Computed values

[GFN1-xTB (tight binding)] Si3Ge [C2/m]: volume per atom = 22.6 Å³/atom
[r²SCAN+rVV10] ZrSeS [Cm]: volume per atom = 24.7 Å³/atom
[DFT-PBEsol] In3Ga4P7 [R3m]: elastic constant C13 = 40.06 GPa, elastic constant C33 = 153.0 GPa, elastic constant C44 = 36.60 GPa, polycrystalline Poisson's ratio ν (Hill average) = 0.267, HV (empirical estimate) = 6.238 GPa, polycrystalline longitudinal sound velocity = 5.395 km s⁻¹
[DFT-PBEsol] Pt3Si [I4/mcm]: enthalpy of formation = -0.53 eV per atom; vs experimental value: Pt3Si (phase not stated): formation enthalpy = -211 kJ/mol, or -0.546 eV/atom (298 K)
[PBEsol+DMFT] HfRuNiSi2 [I-4m2]: highest long-lived on-site d-electron moment in the paramagnetic (PM) phase = 0.063 μ_B, largest instantaneous d-electron local moment = 1.397 μ_B, m*/m_band = 1.094
[DD-RSH-CAM+SOC] ordered Ga0.5Al0.5Te0.125Se0.875 [P3m1], -1% strain applied along the [11-20] axis: theoretical Eg (direct) = 1.869 eV
[PET-OMAD-S+D3(BJ) (machine-learned potential)] Ba3As2Sb [P-62m] (remark: without LO-TO splitting): top zone-centre optical mode = 198 cm^-1
[DD-RSH-CAM] Pb2CdI6 [P-31m]: theoretical E_gap = 3.69 eV